Computed values

According to r2SCAN+rVV10, N-terminated TaN(10$\bar{1}$2) (tungsten carbide type) with a Fe(110) overlayer has an interfacial spacing d of 1.40 Å.

According to DFT-r2SCAN, Nb5GaSn3 (P63/mcm) has an E$_f$ of -0.26 eV/atom.

According to r2SCAN+rVV10, monolayer PtS$_2$ stacked on monolayer HfSe$_2$ has an interlayer binding energy of 14.4 meV/Å^2, a vdW gap width of 3.38 Å and an interfacial dipole of 0.0162 eV.

At the DFT-r2SCAN level, NiPt/HfO$_2$ (remark: a learned potential made the glass; this method failed a lab check: effective work function on HfO₂) shows an EWF of 4.82 eV.

According to a dielectric-dependent hybrid + spin-orbit coupling, the β-Ga$_2$O$_3$/β-Al$_{0.75}$In$_{0.5}$Ga$_{0.75}$O$_3$ heterojunction, coherently strained to (001)-oriented β-Al$_{0.75}$In$_{0.5}$Ga$_{0.75}$O$_3$ has a ΔE$_c$ (β-Al$_{0.75}$In$_{0.5}$Ga$_{0.75}$O$_3$ relative to β-Ga$_2$O$_3$) of 0.150 eV, a calculated band gap E$_g$ of β-Ga$_2$O$_3$ of 4.80 eV and a calculated band gap E$_g$ of β-Al$_{0.75}$In$_{0.5}$Ga$_{0.75}$O$_3$ of 4.94 eV.

According to r2SCAN+rVV10 with HSE06 band edges, hexagonal LaBr$_3$(11$\bar{2}$0) grown on cubic BaS(100) has a ΔE$_v$ (LaBr$_3$ relative to BaS) of -2.60 eV and a ΔE$_c$ (LaBr$_3$ relative to BaS) of -1.26 eV.

According to r2SCAN+rVV10 with HSE06 band edges, NbC(100)/GeS monolayer (remark: this method failed a lab check: a barrier's change between two contacts, against spectra) has a Schottky barrier height for electrons of 0.513 eV and a Schottky barrier height for holes of 1.89 eV.

At the r2SCAN+rVV10 level, trigonal Sc$_2$C(0001) deposited on B1 LiF(100) shows a shortest nearest-neighbour distance across the interface of 2.38 Å and an interfacial dipole of 3.14 eV.

At the r2SCAN+rVV10 level, Fm-3m Al(100) on Pnma CaZrO3(010) (remark: this method failed a lab check: work of separation) shows a work of separation of 1.38 J m⁻².

At the r2SCAN+rVV10 level, I4/mmm La2BiO2(101) on Fm-3m Rb2O(111), fit 2 (remark: this method failed a lab check: work of separation) shows a work of separation of 0.415 J m⁻².

At the r2SCAN+rVV10 with HSE06 band edges level, Fm-3m CaS(100) on F-43m GaAs(100) shows a ΔE$_v$ (CaS relative to GaAs) of -1.95 eV and a ΔE$_c$ (CaS relative to GaAs) of 0.139 eV.

At the r2SCAN+rVV10 with HSE06 band edges level, an α-Al(111) contact on rhombohedral ZnPdF$_6$(01$\bar{1}$2) (remark: this method failed a lab check: a barrier's change between two metals on one substrate) shows a Schottky barrier height for electrons of 0.852 eV and a Schottky barrier height for holes of 3.05 eV.

According to DFT-r2SCAN, the Ba impurity in Al at T = 600 K has a ΔG$_{seg}$ (bulk → GB) of -2.36 eV, a ΔE$_{seg}$ (deepest site) of -3.55 eV and a volume change per dissolved impurity atom of 32.8 Å3.

At the HSE06 with r2SCAN's spin-orbit shift level, monolayer PtTeS stacked on monolayer Mo$_x$W$_{1-x}$S$_2$ (x = 0.25) shows a calculated band gap E$_g$ of Mo$_{0.25}$W$_{0.75}$S$_2$ of 2.05 eV and a calculated band gap E$_g$ of PtTeS of 1.23 eV.

According to r2SCAN+rVV10 with HSE06 band edges, cubic CaF$_2$(111) grown on hexagonal GaN(0001)B, lattice match 2 has a ΔE$_v$ (CaF$_2$ relative to GaN) of -4.03 eV and a ΔE$_c$ (CaF$_2$ relative to GaN) of 2.26 eV.

At the r2SCAN+rVV10 level, hexagonal Co(10$\bar{1}$1) deposited on trigonal V$_6$C$_5$(0001), lattice match 2 shows a work of separation of 5.25 J m⁻², a shortest nearest-neighbour distance across the interface of 1.89 Å and a work function difference (Co minus V$_6$C$_5$) of -0.694 eV.

According to r2SCAN+rVV10 with HSE06 band edges, P63mc CuI(10-10) on C2/c Bi2Se3O10(100) has a ΔE$_v$ (CuI relative to Bi$_2$Se$_3$O$_{10}$) of 3.90 eV and a ΔE$_c$ (CuI relative to Bi$_2$Se$_3$O$_{10}$) of 1.80 eV.

At the r2SCAN+rVV10 with HSE06 band edges level, a tetragonal Ti$_5$Si$_4$(001) contact on cubic CaO(100) (remark: this method failed a lab check: a barrier's change between two metals on one substrate) shows a Schottky barrier height for electrons of 1.65 eV and a Schottky barrier height for holes of 3.66 eV.

According to r2SCAN+rVV10 with HSE06 band edges, cubic MgS(100) grown on trigonal SrSb$_2$O$_6$(10$\bar{1}$2) has a ΔE$_v$ (MgS relative to SrSb$_2$O$_6$) of 2.33 eV and a ΔE$_c$ (MgS relative to SrSb$_2$O$_6$) of 1.31 eV.

According to r2SCAN+rVV10 with HSE06 band edges, a cubic Fe(100) contact on B1 NaI(100) (remark: this method failed a lab check: a barrier's change between two metals on one substrate) has a Schottky barrier height for electrons of 1.27 eV and a Schottky barrier height for holes of 3.20 eV.

At the DFT-r2SCAN level, BeTi$_2$ (#140) shows a bulk elastic modulus of 120 GPa.

At the r2SCAN+rVV10 with HSE06 band edges level, a rutile-type RuO$_2$(100) contact on tetragonal ZnF$_2$(110), lattice match 3 (remark: this method failed a lab check: a barrier's change between two metals on one substrate) shows a Schottky barrier height for electrons of 2.38 eV and a Schottky barrier height for holes of 3.77 eV.

At the DFT-r2SCAN level, Y$_3$Ge$_5$/BeTe(001) shows an energy per unit interface area of -0.760 J m⁻².

At the r2SCAN+rVV10 with HSE06 band edges level, cubic NaCl(100) grown on orthorhombic GdScO$_3$(001), lattice match 2 (remark: 4f levels left out) shows a ΔE$_v$ (NaCl relative to GdScO$_3$) of -1.97 eV and a ΔE$_c$ (NaCl relative to GdScO$_3$) of -1.56 eV.